Compound & Symmetry & Theory & Wavenumber of the lowest-lying optical phonon at the Brillouin zone centre (negative if imaginary) [1/cm] \\
\hline
TiFe$_2$BaO$_6$ & R3 & PET-OMat-S (machine-learned potential) & 116.4 \\